DFT results

| crystal | symmetry | system | functional | remark | isotropic part of the ¹¹⁵In hyperfine interaction [MHz] | ¹¹⁵In dipolar hyperfine coupling T (A∥ = A_iso + 2T) [MHz] |
|---|---|---|---|---|---|---|
| zinc blende indium(III) phosphide | F-43m | complex of a Mg-on-In substitution and a P vacancy (Mg(In)–V(P)), charge +1, spin 1/2, about C3v symmetry, nucleus: In with 4 P at 2.55 to 2.59 Å, 4.02 Å from the atom with the most spin, mean of 6 alike | DFT-HSE06 | this charge is never the stable one; the isotropic part lacks core polarization | 42.3 | 2.50 |
| IGZO | P2/m | W-on-Ga substitution (W(Ga)), Ga and Zn ordered in rows, charge +2, spin 1/2, about Cs symmetry, nucleus: In with 6 O at 2.12 to 2.29 Å, 3.69 Å from the atom with the most spin, mean of 2 alike | PBEsol on HSE06 geometries | sensitive to the k-mesh; the isotropic part lacks core polarization | 149 | 1.76 |
| bixbyite In2O3 | Ia-3 | N on O's site next to Ti on In's site, charge +1, spin 1/2, on the In site with 6 O at a mean 2.19 Å, about C1 symmetry, nucleus: In with 5 O at 2.14 to 2.22 Å and 1 N at 2.21 Å, 2.21 Å from the atom with the most spin | DD-PBE0 on HSE06 geometries | this charge is never the stable one; the isotropic part lacks core polarization | -149 | -1.41 |
| c-silicon | - | complex of a substitutional Au impurity and a substitutional In impurity (Au(Si)–In(Si)), charge +1, spin 1/2, about Cs symmetry, nucleus: In with 3 Si at 2.54 to 2.55 Å and 1 Au at 2.73 Å, part of the defect, 4.03 Å from the atom with the most spin | r2SCAN on HSE06 geometries | the isotropic part lacks core polarization; in a test radical the isotropic part was over 25% off the all-electron value | -63.2 | 12.5 |